First-principles data

Compound & Space group & System & Theory & Remark & Result \\
\hline
monoclinic zirconium dioxide & - & $\mathrm{Pb_{Zr}}$, charge -1, spin 1/2, about C1 symmetry, nucleus: Pb with 7 O at 2.17 to 2.48 Å, part of the defect and with the most spin & HSE06 & this charge is never the stable one & net unpaired spin inside the atomic Voronoi polyhedron 0.339 electrons; atomic s spin population ρ$_{s}$ (PAW sphere) 0.356 electrons; atomic d spin population ρ$_{d}$ (PAW sphere) 0.001 electrons \\
diamond cubic Si & Fd-3m & Bi on Si's site next to interstitial N, charge +1, spin 1/2, about Cs symmetry, nucleus: Si with 4 Si at 2.34 to 2.36 Å, 3.73 Å from the atom with the most spin, mean of 2 alike & DD-PBE0 on HSE06 geometries & sensitive to the k-mesh & net unpaired spin inside the atomic Voronoi polyhedron 0.026 electrons \\
4H-silicon carbide & - & $\mathrm{Cl_{C}}$-$\mathrm{P_{Si}}$ associate, 4H polytype, charge +1, spin 1/2, on the hexagonal site of C and the hexagonal site of Si, about Cs symmetry, nucleus: C with 4 Si at 1.83 to 1.90 Å, 1.83 Å from the atom with the most spin & r2SCAN on HSE06 geometries & - & net unpaired spin inside the atomic Voronoi polyhedron 0.026 electrons \\
o-hafnia & Pca2$_{1}$ & $\mathrm{Ti_{Hf}}$-$\mathrm{O_{i}}$ associate, charge +1, spin 1/2, about C1 symmetry, nucleus: O with 1 Ti at 2.04 Å and 2 Hf at 2.04 to 2.17 Å, 2.43 Å from the atom with the most spin & r2SCAN on HSE06 geometries & this charge is never the stable one; the electron may be partly the host's own & net unpaired spin inside the atomic Voronoi polyhedron 0.040 electrons \\
aluminum nitride & - & $\mathrm{Sc_{Al}}$-$\mathrm{V_{N}}$ associate, charge -2, spin 1/2, about C1 symmetry, nucleus: Sc with 3 N at 2.13 to 2.18 Å, part of the defect and with the most spin & r2SCAN on HSE06 geometries & - & net unpaired spin inside the atomic Voronoi polyhedron 0.359 electrons \\
rutile stannic oxide & - & $\mathrm{Cd_{Sn}}$, charge -1, spin 1/2, about C2h symmetry, nucleus: Cd with 6 O at 2.15 to 2.23 Å, part of the defect, 2.15 Å from the atom with the most spin & PBEsol on HSE06 geometries & - & net unpaired spin inside the atomic Voronoi polyhedron 0.141 electrons \\
hafnon (hafnium orthosilicate) & - & $\mathrm{Ti_{Hf}}$-$\mathrm{V_{O}}$ associate, charge -2, spin 1, about Cs symmetry, nucleus: Ti with 6 O at 2.21 to 2.55 Å, part of the defect and with the most spin & PBEsol on HSE06 geometries & - & net unpaired spin inside the atomic Voronoi polyhedron 1.502 electrons \\
zinc-blende Si$_{0.5}$Ge$_{0.5}$ & - & $\mathrm{Fe_{Si}}$, an ordered alloy, charge -1, spin 5/2, about Td symmetry, nucleus: Ge with 3 Si at 2.39 Å and 1 Fe at 2.43 Å, 2.43 Å from the atom with the most spin, mean of 4 alike & HSE06 & the ground state is unsure & net unpaired spin inside the atomic Voronoi polyhedron 0.099 electrons; atomic s spin population ρ$_{s}$ (PAW sphere) 0.008 electrons; atomic p spin population ρ$_{p}$ (PAW sphere) 0.027 electrons; atomic d spin population ρ$_{d}$ (PAW sphere) 0.007 electrons \\
diamond-cubic Ge & Fd-3m & interstitial Cr, at the measured lattice, charge +1, spin 5/2, about Td symmetry, nucleus: Ge with 4 Ge at 2.45 Å, 4.71 Å from the atom with the most spin, mean of 12 alike & PBEsol on HSE06 geometries & - & net unpaired spin inside the atomic Voronoi polyhedron 0.009 electrons \\
ordered Hf$_{0.5}$Zr$_{0.5}$O$_{2}$ & Pc & $\mathrm{La_{Zr}}$-$\mathrm{Ti_{Hf}}$ associate, polar orthorhombic phase, Hf and Zr in alternate (001) planes, charge -2, spin 1/2, about C1 symmetry, nucleus: Hf with 7 O at 2.05 to 2.27 Å, 3.56 Å from the atom with the most spin & r2SCAN on HSE06 geometries & - & net unpaired spin inside the atomic Voronoi polyhedron 0.001 electrons \\
α-aluminum oxide & - & $\mathrm{C_{Al}}$-$\mathrm{Y_{Al}}$ associate, charge +2, spin 1/2, about C1 symmetry, nucleus: Y with 6 O at 2.02 to 2.38 Å, part of the defect, 4.23 Å from the atom with the most spin & PBEsol on HSE06 geometries & - & net unpaired spin inside the atomic Voronoi polyhedron 0.005 electrons \\
cubic Y2O3 & Ia-3 & Cu on Y's site, charge -1, spin 1/2, on the Y site with 6 O at a mean 2.28 Å, about C1 symmetry, nucleus: Y with 6 O at 2.24 to 2.33 Å, 3.57 Å from the atom with the most spin & DD-PBE0 on HSE06 geometries & - & net unpaired spin inside the atomic Voronoi polyhedron 0.001 electrons \\
indium(III) phosphide & - & $\mathrm{Ga_{P}}$, charge +3, spin 1/2, about Cs symmetry, nucleus: P with 4 In at 2.54 to 2.56 Å, 7.23 Å from the atom with the most spin, mean of 2 alike & DD-PBE0 on HSE06 geometries & this charge is never the stable one & net unpaired spin inside the atomic Voronoi polyhedron 0.018 electrons \\
gallium(III) arsenide & - & $\mathrm{Pt_{Ga}}$, charge 0, spin 3/2, about Td symmetry, nucleus: Ga with 4 As at 2.45 to 2.46 Å, 6.92 Å from the atom with the most spin, mean of 12 alike & HSE06 & the ground state is unsure & net unpaired spin inside the atomic Voronoi polyhedron 0.001 electrons; atomic p spin population ρ$_{p}$ (PAW sphere) 0.001 electrons \\
MgO & Fm-3m & B on Mg's site next to Ti on Mg's site, charge 0, spin 3/2, about C1 symmetry, nucleus: Ti with 6 O at 2.08 to 2.26 Å, part of the defect and with the most spin & r2SCAN on HSE06 geometries & a state with opposed spins is lower; the ground state is unsure & net unpaired spin inside the atomic Voronoi polyhedron 1.659 electrons \\
sinoite (disilicon dinitride oxide) & - & $\mathrm{P_{Si}}$-$\mathrm{P_{Si}}$ associate, charge +1, spin 1/2, about C1 symmetry, nucleus: Si with 1 O at 1.61 Å and 3 N at 1.71 to 1.75 Å, 3.01 Å from the atom with the most spin & PBEsol on HSE06 geometries & this charge is never the stable one & net unpaired spin inside the atomic Voronoi polyhedron 0.011 electrons \\